First-principles data

monoclinic FeCoPt$_2$(010) [Cm], 5.4-Å-thick slab
functional: PBEsol
vacuum work function: 4.83 eV

La5RuSn2 [Pbam]
functional: PET-OMat-S (machine-learned potential)
remark: without LO-TO splitting
top zone-centre optical mode: 126 cm-1

tetragonal MnFe$_2$Co$_3$ [P4/mmm]
functional: MACE-MPA-0 (machine-learned potential)
remark: without LO-TO splitting
top zone-centre optical mode: 258 cm-1

orthorhombic Ta$_7$Mo [Pmmm], neutral Mo antisite on the Ta site (site 4 of 5), 32-site supercell
functional: HSE12s
density of states N(E) averaged over approximately E$_F$ ± 0.4 eV: 0.934 states/eV per atom

orthorhombic cesium bromodiiodide [Pnma], neutral Br self-interstitial, 32-atom simulation cell, with respect to the elemental phases
functional: r²SCAN
remark: doubtful: the cell, or its vacuum, may be too small for this result
formation energy E$_f$: 0.29 eV

rhombohedral niobium disulfide [R3m]
functional: HISS
density of states N(E) averaged over approximately E$_F$ ± 0.2 eV: 0.502 states/eV per atom

monoclinic Ge$_4$Si$_{11}$C [Pm], neutral Si vacancy (site 6 of 11), 32-site supercell
functional: r²SCAN
mean radial shift ⟨Δr⟩ of the defect's first neighbours (negative if inward): 0.131 Å
largest displacement magnitude among host-lattice atoms: 0.601 Å

tetragonal MnFeSi$_2$ [P4/mmm], Zn on the Fe site, 1/8 substitution
functional: PET-OMat-S (machine-learned potential)
energy of substitution: 2.30 eV

tetragonal Sr$_5$Ge$_3$ [I4/mcm]
functional: PBEsol
remark: doubtful: it relaxed to a cell whose proportions differ from the given one's by over 8%
density of states N(E) averaged over approximately E$_F$ ± 0.4 eV: 0.506 states/eV per atom

monoclinic In$_5$As$_3$Sb$_2$ [C2/m], neutral As antisite on the In site (site 1 of 3), 30-atom simulation cell, with respect to the elemental phases
functional: r²SCAN
formation energy E$_f$: 0.60 eV

HgTe [P3221]
functional: HSE06
length of lattice vector a: 4.741 Å
unit cell dimension c: 10.37 Å

tetragonal NbMoSn$_4$ [I4/mcm]
functional: LAK
density of states N(E) averaged over approximately E$_F$ ± 0.4 eV: 0.583 states/eV per atom

hexagonal Sr$_2$NiCuP$_2$(11$\bar{2}$0) [P$\bar{6}$m2], 9.9-Å-thick slab
functional: rMS-RPBEl
density of states N(E) averaged over approximately E$_F$ ± 0.2 eV: 0.462 states/eV per atom

tetragonal Pd$_6$NiAg [P4/mmm], neutral Ag antisite on the Pd site (next to 4 Ag and 8 Pd), 32-atom simulation cell, with respect to the elemental phases
functional: PBEsol
formation energy E$_f$: -0.03 eV

tetragonal Ta$_2$Ru(001) [I4/mmm], 19.3-Å-thick slab
functional: r2SCAN+SOC
calculated band gap: 0.00 eV

tetragonal Ag$_4$Cu(110) [P4/mmm], 4.0-Å-thick slab
functional: r²SCAN
surface energy σ: 1.08 J/m²

2H-aluminum nitride, Ir on the Al site, 1/24 substitution
functional: PBEsol
calculated gap between the highest occupied and lowest unoccupied levels: 0.683 eV

monoclinic Ag$_4$SiGeTe$_6$ [Cm]
functional: SevenNet-0 (machine-learned potential)
atomic volume: 31.8 Å3/atom

monoclinic Ca$_3$LaTi$_4$O$_{12}$ [Pm], vanadium on the Ti site (site 2 of 2), 1/8 substitution
functional: WC
remark: doubtful: it includes the strain energy of another functional's geometry
energy of substitution: 1.85 eV

monoclinic CrGaSe$_3$ [P2$_1$/m], 2D slab, 1 ML
functional: rVV10
cleavage energy E$_{cl}$: 0.33 J/m²

tetragonal Cu$_8$Si(101) [I4/mmm], 13.1-Å-thick slab
functional: r²SCAN
vacuum work function: 4.49 eV

Ag4Hg2SiGeS8 [Pm]
functional: MACE-MPA-0 (machine-learned potential)
atomic volume: 23.6 Å3/atom

trigonal Pd$_2$Au$_3$CuSn$_6$(10$\bar{1}$0) [P$\bar{3}$m1], 7.2-Å-thick slab
functional: PBEsol
vacuum work function: 4.24 eV

hexagonal WS$_2$O [P6/mmm]
functional: PET-MAD-S 1.6 (machine-learned potential)
Voigt–Reuss–Hill shear modulus: 66.51 GPa
aggregate Young's modulus Y (VRH): 165.3 GPa
second-order elastic constant C$_{11}$: 199.8 GPa
second-order elastic constant C$_{12}$: 56.10 GPa
second-order elastic constant C$_{13}$: 18.04 GPa
second-order elastic constant C$_{33}$: 410.0 GPa